Calculations on Co(C5H5)2 in the solid state (molecular crystal, space group P21/c, Z = 2 in the primitive cell, hypothetical structure based on the Fe analogue) with rev-vdW-DF2 yield a mean r(Co–C) of 2.096 angstrom, a shortest intermolecular carbon–hydrogen contact distance of 2.70 angstrom, a closest approach of carbon atoms in different molecules of 3.48 angstrom, a closest approach of hydrogen atoms in different molecules of 2.35 angstrom and a shortest intermolecular cobalt–carbon contact distance of 4.33 angstrom. Calculations on solid Co(C8H12)(C7H7O) (C8H12 has SMILES CC1=C(C)C(C)=C1C, C7H7O has SMILES CC([O-])=C1C=CC=C1) (molecular crystal, SG P-1, 2 f.u./primitive cell) with rev-vdW-DF2 yield a mean r(Co–C) of 2.018 angstrom, a shortest intermolecular carbon–hydrogen contact distance of 2.62 angstrom, a shortest intermolecular oxygen–hydrogen contact distance of 2.35 angstrom and a closest approach of hydrogen atoms in different molecules of 2.29 angstrom. With rev-vdW-DF2, we obtain for solid Co(C13H15)2 (C13H15 has SMILES CC(C)(C)[c-]1ccc2ccccc21) (molecular crystal, SG P21/c, 2 f.u./primitive cell) a mean r(Co–C) of 2.112 angstrom, a shortest intermolecular carbon–hydrogen contact distance of 2.68 angstrom, a closest approach of hydrogen atoms in different molecules of 2.18 angstrom and a closest approach of carbon atoms in different molecules of 3.59 angstrom.